1. amorphous indium gallium zinc oxide with an atomic ratio of In:Ga:Zn = 3:2:1, O atom (of a hydroxyl; neighbours Zn at 1.93 Å (which has 4 O), Zn at 1.94 Å (4 O); H at 0.983 Å; 0.98 Å from the defect) at interstitial H (charge +1; as a hydroxyl; nearest metals Zn at 2.4 Å, Ga at 2.5 Å, Zn at 2.5 Å, In at 2.9 Å and In at 3.1 Å): r²SCAN ΔSCF (remark: a learned potential made the glass; without the cell's charged background, about 0.2 eV higher per unit of positive charge) ΔE_B(O 1s) with respect to the pristine-film O average 0.76 eV
2. amorphous In-Zn oxide (In:Zn = 1:2), O atom (neighbours Zn at 1.95 Å (which has 4 O), Zn at 2.00 Å (4 O), In at 2.10 Å (5 O), Zn at 2.45 Å (3 O); 3.34 Å from the defect) at an O vacancy (charge 0; the missing O was bonded to 1 In and 2 Zn; nearest metals Zn at 1.6 Å, Zn at 1.6 Å, In at 1.9 Å, Zn at 3.3 Å and Zn at 3.4 Å): HSE06 ΔSCF on r²SCAN geometries (remark: not checked against measurements; a learned potential made the glass) ΔE_B(O 1s) with respect to the pristine-film O average 0.14 eV
3. SiO2 on Si(001), O atom (bonded to 2 Si at 1.61 to 1.65 Å with an angle of 153°; 3.5 Å from the defect's centre; 0.4 Å into the amorphous SiO2 from the interface) at a Si dangling bond (backed by three Si) (charge 0; spin moment 1 μB; 0.8 Å into the Si from the interface) in a stack: r²SCAN ΔSCF on HSE06 geometries (remark: atoms' shifts narrowly missed their lab check; one small model of the interface; the mean of any spin-split line) ΔBE(O 1s) vs. the interior mean of defect-free amorphous SiO2 -1.03 eV
4. bare α-Al2O3(1-102), O atom (bonded to C, and to Al of the surface) of intact adsorbed acetic acid, coverage 0.82 per nm²: r²SCAN ΔSCF on r²SCAN+rVV10 geometries (remark: not checked against measurements; at best metastable, as a reacted form is lower) O 1s binding energy shift relative to O bonded to C in gas-phase AcOH -1.12 eV, initial-state contribution to the O 1s core-level shift relative to O bonded to C in gas-phase AcOH 0.18 eV, core-hole screening part of the O 1s CLS relative to O bonded to C in an isolated AcOH molecule -1.30 eV
5. amorphous indium gallium zinc oxide with an atomic ratio of In:Ga:Zn = 1:2:1, O atom (neighbours Ga at 1.80 Å (which has 4 O), Ga at 1.89 Å (5 O), Ga at 1.97 Å (5 O)), defect-free, quenched sample 8: LAK ΔSCF on r²SCAN geometries (remark: not checked against measurements; a learned potential made the glass) ΔE_B(O 1s) with respect to the pristine-film O average 0.22 eV
6. amorphous Al2O3 sandwiched between TiN(001) electrodes, added O atom (bonded to 6 Ti at 2.16 to 2.21 Å; 4.2 Å into the electrode from the electrode's outer plane) at O on N's site (4.2 Å into the electrode from the electrode's outer plane) in a stack: r²SCAN ΔSCF (remark: atoms' shifts narrowly missed their lab check; one small model of the interface; the stack has a lower, rebuilt form; the shift's zero is unsure by a few tenths of an eV; includes this model's interface dipole) O 1s XPS peak shift toward higher binding energy relative to the mean line of defect-free a-Al2O3 at 3–5.5 Å from the metal -1.29 eV
7. amorphous In-Ga-Zn oxide (In:Ga:Zn = 1:3:2), O atom (of a hydroxyl; neighbours Zn at 1.95 Å (which has 5 O), In at 2.10 Å (6 O); H at 0.983 Å; 0.98 Å from the defect) at interstitial H (charge +1; as a hydroxyl; nearest metals Zn at 2.3 Å, In at 2.6 Å, Ga at 2.8 Å, Zn at 2.9 Å and Ga at 2.9 Å): LAK ΔSCF on r²SCAN geometries (remark: a learned potential made the glass; includes a lasting rearrangement of the glass; without the cell's charged background, about 0.2 eV higher per unit of positive charge) ΔE_B(O 1s) with respect to the pristine-film O average 0.73 eV
8. bare zinc-blende ZnS(110), O atom (bonded to H and C, and to Zn of the surface; donating an H bond to S) of intact adsorbed EtOH, coverage 0.82 per nm²: r²SCAN ΔSCF on r²SCAN+rVV10 geometries (remark: not checked against measurements) O 1s core-electron binding-energy shift with respect to O bonded to H and C in gaseous C2H5OH -0.09 eV, initial-state part of the O 1s shift (relative to O bonded to H and C in gaseous EtOH) 2.04 eV, final-state (screening) part of the O 1s shift (relative to O bonded to H and C in gaseous EtOH) -2.13 eV
9. AlN(0001) with 0.75 F per top-layer Al atom, O atom (bonded to H and C, and to Al of the surface; donating an H bond to F) of intact adsorbed EtOH, coverage 1.00 per nm²: HSE06 ΔSCF on r²SCAN+rVV10 geometries (remark: not checked against measurements; the slab has an unscreened polarization field; a bond of the surface opens) O 1s core-electron binding-energy shift with respect to O bonded to H and C in gaseous C2H5OH 1.09 eV
10. amorphous In-Ga-Zn oxide (In:Ga:Zn = 4:1:1), O atom (neighbours Ga at 1.85 Å (which has 4 O), In at 2.06 Å (5 O), In at 2.14 Å (5 O); 2.33 Å from the defect) at an O vacancy (charge +2; the missing O was bonded to 2 In and 1 Ga; nearest metals In at 2.5 Å, Ga at 2.6 Å, In at 2.6 Å, In at 3.2 Å and In at 3.5 Å): HSE06 ΔSCF on r²SCAN geometries (remark: not checked against measurements; a learned potential made the glass; without the cell's charged background, about 0.2 eV higher per unit of positive charge) ΔE_B(O 1s) with respect to the pristine-film O average 0.79 eV
11. ordered Hf0.5Zr0.5O2 (space group Pc, monoclinic), aluminum-lanthanum pair (Al_{Zr}–La_{Zr}), polar orthorhombic phase, Hf and Zr in alternate (001) planes, charge -2, atom: O with 1 Al at 1.85 Å, 1 Hf at 2.03 Å and 1 La at 2.30 Å, 1.8 Å from the defect: PBEsol ΔSCF on r²SCAN geometries (remark: such values missed their lab check) O 1s BE shift referenced to the same crystallographic site in the pristine host -0.52 eV, ΔE_B(O 1s) relative to the perfect-crystal O site average -0.74 eV
12. amorphous In-Zn oxide (In:Zn = 5:1), O atom (neighbours Zn at 2.06 Å (which has 4 O), In at 2.17 Å (5 O), In at 2.22 Å (6 O), In at 2.33 Å (5 O); 2.49 Å from the defect) at an O vacancy (charge 0; the missing O was bonded to 3 In and 1 Zn; nearest metals In at 2.1 Å, Zn at 2.1 Å, In at 2.1 Å, In at 2.4 Å and In at 3.8 Å): HSE06 ΔSCF on r²SCAN geometries (remark: not checked against measurements; a learned potential made the glass; it may ionize in a larger cell) ΔE_B(O 1s) with respect to the pristine-film O average 0.33 eV
13. amorphous indium-gallium oxide (1:2 In:Ga), O atom (neighbours Ga at 1.79 Å (which has 4 O), Ga at 1.97 Å (5 O), In at 2.11 Å (6 O)), defect-free, quenched sample 7: LAK ΔSCF on r²SCAN geometries (remark: not checked against measurements; a learned potential made the glass) ΔE_B(O 1s) with respect to the pristine-film O average -0.68 eV
14. amorphous indium-gallium oxide (1:1 In:Ga), O atom (neighbours Ga at 1.83 Å (which has 4 O), Ga at 1.88 Å (4 O), In at 2.18 Å (6 O); 2.45 Å from the defect) at interstitial H (charge -1; as H on metal; nearest metals Ga at 1.5 Å, Ga at 2.6 Å, Ga at 2.9 Å, In at 2.9 Å and Ga at 3.0 Å): HSE06 ΔSCF on r²SCAN geometries (remark: not checked against measurements; a learned potential made the glass; usually not the lowest form at this charge; includes a lasting rearrangement of the glass; without the cell's charged background, about 0.2 eV higher per unit of positive charge) ΔE_B(O 1s) with respect to the pristine-film O average -0.40 eV
15. amorphous Al2O3 on amorphous InGa3Zn2O8, O atom (bonded to 2 Ga at 1.79 to 1.93 Å and 1 In at 2.15 Å; 4.6 Å from the defect's centre; 4.6 Å into the amorphous InGa3Zn2O8 from the interface) at an O vacancy (charge 0; 6.5 Å into the amorphous InGa3Zn2O8 from the interface) in a stack: r²SCAN ΔSCF on HSE06 geometries (remark: atoms' shifts narrowly missed their lab check; one small model of the interface; not converged with the cell's size) ΔBE(O 1s) vs. the interior mean of defect-free amorphous InGa3Zn2O8 -0.57 eV
16. bare β-Si3N4 (10-10) surface, O atom (in C5H7O2; bonded to C, and to Si of the surface; one of 2 alike) of reacted acetylacetone (enol) (split into C5H7O2 (on Si) and H (on N)), coverage 0.76 per nm²: PBEsol ΔSCF on r²SCAN+rVV10 geometries (remark: not checked against measurements; other products may be lower; less sure, as electrons probably drifted into a level that the hole pulls down) ΔBE(O 1s) relative to gas-phase acacH (O bonded to C) 1.60 eV
17. amorphous indium gallium zinc oxide with an atomic ratio of In:Ga:Zn = 3:1:2, O atom (of a hydroxyl; neighbours Ga at 1.90 Å (which has 4 O), Zn at 2.20 Å (4 O), In at 2.34 Å (6 O); H at 0.979 Å; 0.98 Å from the defect) at two interstitial H from a split H2 (charge 0; as one H on metal and a hydroxyl; the metals nearest to either H are Zn at 1.6 Å, Zn at 1.9 Å, Ga at 2.3 Å, Zn at 2.5 Å and In at 2.7 Å): LAK ΔSCF on r²SCAN geometries (remark: a learned potential made the glass; includes a lasting rearrangement of the glass) ΔE_B(O 1s) with respect to the pristine-film O average 2.59 eV
18. hydroxylated (0001) slab of hexagonal La2O3 (OH coverage: 10.0 nm⁻²), O atom (in CHO2; bonded to C, and to La of the surface; accepting an H bond from O) of the adsorbed product of the step OH* + HCOOH → O2CH* + H2O, coverage 0.83 per nm²: PBEsol ΔSCF on r²SCAN+rVV10 geometries (remark: not checked against measurements; one of several forms of this termination; the surface is metastable, as it has a lower form; the product may have lower forms; a little less sure, as it converged slowly) O 1s binding energy shift relative to O bonded to C in gas-phase HCOOH -3.02 eV
19. amorphous ZrO2 film on amorphous Al2O3, O atom (bonded to 3 Zr at 2.06 to 2.11 Å; 3.5 Å from the defect's centre; 4.9 Å into the amorphous ZrO2 from the interface) at interstitial H (charge +1; 5.1 Å into the amorphous ZrO2 from the interface) in a stack: HSE06 ΔSCF (remark: atoms' shifts narrowly missed their lab check; one small model of the interface; includes a wider rearrangement of the stack) ΔBE(O 1s) vs. the interior mean of defect-free amorphous ZrO2 0.13 eV
20. α-quartz SiO2(10-10) with 7.6 vicinal silanols per nm², O atom (bonded to O and Si of the surface) of reacted atomic O (turned into HO2 (with OH from the slab, on Si)), coverage 0.76 per nm²: HSE06 ΔSCF on r²SCAN+rVV10 geometries (remark: not checked against measurements; other products may be lower; less sure, as electrons probably drifted into a level that the hole pulls down) O 1s CLS relative to O coordinated to 2 H in an isolated H2O molecule -0.47 eV
21. amorphous SiO2 on amorphous InGaZnO4, O atom (bonded to 1 O at 1.46 Å, 1 Zn at 2.13 Å, 1 Ga at 2.25 Å and 1 In at 2.35 Å; bonded to the added O; 3.3 Å into the amorphous InGaZnO4 from the interface) at interstitial O (charge 0; 3.2 Å into the amorphous InGaZnO4 from the interface) in a stack: r²SCAN ΔSCF on HSE06 geometries (remark: atoms' shifts narrowly missed their lab check; one small model of the interface; includes a wider rearrangement of the stack) defect-induced shift in the O 1s binding energy of the same atom 1.62 eV
22. Al2O3 on the In-terminated (001) face of InP, O atom (bonded to 1 P at 1.54 Å and 1 Al at 1.79 Å with an angle of 119°; bonded to the added P; 0.7 Å into the amorphous Al2O3 from the interface) at P on In's site (charge +2; 0.4 Å into the InP from the interface) in a stack: HSE06 ΔSCF (remark: atoms' shifts narrowly missed their lab check; one small model of the interface; includes a wider rearrangement of the stack; atoms move off their sites) ΔBE(O 1s) vs. the interior mean of defect-free amorphous Al2O3 1.78 eV
23. amorphous HfO2 on amorphous In3GaZn2O8, O atom (bonded to 3 Hf at 2.04 to 2.12 Å; 1.3 Å from the defect's centre; 5.4 Å into the amorphous HfO2 from the interface) at an O vacancy (charge +2; 5.5 Å into the amorphous HfO2 from the interface) in a stack: r²SCAN ΔSCF on HSE06 geometries (remark: atoms' shifts narrowly missed their lab check; one small model of the interface; includes a wider rearrangement of the stack; atoms move off their sites) ΔBE(O 1s) vs. the interior mean of defect-free amorphous HfO2 0.29 eV
24. amorphous In-Zn oxide (In:Zn = 2:1), O atom (neighbours Zn at 1.92 Å (which has 4 O), Zn at 2.02 Å (4 O), Zn at 2.05 Å (3 O), In at 2.23 Å (5 O); 2.67 Å from the defect) at interstitial H (charge -1; as H on metal; nearest metals Zn at 1.7 Å, In at 2.1 Å, In at 3.0 Å, Zn at 3.3 Å and In at 3.9 Å): HSE06 ΔSCF on r²SCAN geometries (remark: not checked against measurements; a learned potential made the glass; usually not the lowest form at this charge; without the cell's charged background, about 0.2 eV higher per unit of positive charge) ΔE_B(O 1s) with respect to the pristine-film O average -0.49 eV
25. HfO2/nitrided SiO2/Si(001), O atom (bonded to 2 Si at 1.64 to 1.66 Å with an angle of 139°; 2.0 Å from the defect's centre; 0.1 Å into the Si from the Si/SiO2 interface at the channel's lower face) at a Si dangling bond (backed by two Si and one O) with added F (charge 0; 0.2 Å into the amorphous SiO2 from the Si/SiO2 interface at the channel's lower face) in a stack: HSE06 ΔSCF (remark: atoms' shifts narrowly missed their lab check; one small model of the interface; includes this model's interface dipole) E_B(O 1s) − mean E_B(O 1s, interior of defect-free a-SiO2 on the upper channel face) -0.74 eV
26. amorphous indium gallium zinc oxide with an atomic ratio of In:Ga:Zn = 1:1:2, O atom (neighbours Zn at 1.98 Å (which has 4 O), Zn at 2.00 Å (4 O), In at 2.15 Å (5 O), In at 2.25 Å (6 O); 2.56 Å from the defect) at an O vacancy (charge 0; the missing O was bonded to 1 In and 2 Zn; nearest metals Zn at 1.6 Å, Zn at 1.6 Å, In at 2.1 Å, Zn at 2.8 Å and In at 3.0 Å): r²SCAN ΔSCF (remark: not checked against measurements; a learned potential made the glass) ΔE_B(O 1s) with respect to the pristine-film O average -0.62 eV
27. amorphous indium gallium zinc oxide with an atomic ratio of In:Ga:Zn = 3:1:1, O atom (neighbours Ga at 1.82 Å (which has 4 O), Zn at 2.04 Å (4 O), In at 2.20 Å (6 O), In at 2.64 Å (5 O); 2.39 Å from the defect) at interstitial H (charge -1; as H on metal; nearest metals Zn at 1.9 Å, In at 1.9 Å, In at 2.1 Å, In at 3.1 Å and In at 3.2 Å): r²SCAN ΔSCF (remark: not checked against measurements; a learned potential made the glass; usually not the lowest form at this charge; includes a lasting rearrangement of the glass; without the cell's charged background, about 0.2 eV higher per unit of positive charge) ΔE_B(O 1s) with respect to the pristine-film O average -0.44 eV
28. Si3N4 capped with SiO2, O atom (bonded to 1 Si at 1.64 Å and 1 As at 1.83 Å with an angle of 110°; bonded to the added As; 0.9 Å into the amorphous Si3N4 from the interface) at a Si dangling bond (backed by two N and one O) with As in place of the Si (charge -1; spin moment 1 μB; 0.1 Å into the amorphous Si3N4 from the interface) in a stack: HSE06 ΔSCF (remark: atoms' shifts narrowly missed their lab check; one small model of the interface; the mean of any spin-split line) defect-induced shift in the O 1s binding energy of the same atom -1.57 eV
29. amorphous Al2O3 film on amorphous InGaZn4O7, O atom (bonded to 2 Al at 1.74 to 1.76 Å and 1 Zn at 1.93 Å; bonded to the added Zn; 3.1 Å into the amorphous Al2O3 from the interface) at Zn on Al's site (charge -1; 2.1 Å into the amorphous Al2O3 from the interface) in a stack: HSE06 ΔSCF (remark: atoms' shifts narrowly missed their lab check; one small model of the interface) ΔBE(O 1s) vs. the interior mean of defect-free amorphous Al2O3 -0.16 eV
30. SiO2 on GaN(1-100), O atom (bonded to 1 Si at 1.58 Å and 1 Ga at 1.79 Å with an angle of 124°; 4.6 Å from the defect's centre; 0.6 Å into the amorphous SiO2 from the interface) at an O vacancy (charge 0; 1.4 Å into the amorphous SiO2 from the interface) in a stack: r²SCAN ΔSCF on HSE06 geometries (remark: atoms' shifts narrowly missed their lab check; one small model of the interface) ΔBE(O 1s) vs. the interior mean of defect-free amorphous SiO2 -1.80 eV
31. monoclinic HfO2(001) on amorphous SiO2, O atom (bonded to 2 Si at 1.63 Å and 1 Hf at 2.79 Å; 4.2 Å from the defect's centre; 1.7 Å into the amorphous SiO2 from the interface) at an O vacancy (charge +2; 0.6 Å into the amorphous SiO2 from the interface) in a stack: HSE06 ΔSCF (remark: atoms' shifts narrowly missed their lab check; one small model of the interface) defect-induced shift in the O 1s binding energy of the same atom 2.47 eV
32. p(2×1)-O/Mo(110) (0.5 ML, threefold hollow), O atom (in ClMoO2; bonded to Mo, and to 2 Mo of the surface) of the adsorbed product of the step MoO2Cl2 → MoO2Cl* + Cl*, coverage 0.89 per nm²: RPBE ΔSCF on r²SCAN+rVV10 geometries (remark: not checked against measurements; the product may have lower forms) O 1s binding energy shift relative to O bonded to Mo in gas-phase MoO2Cl2 (work function of the adsorbate-free surface added) -2.86 eV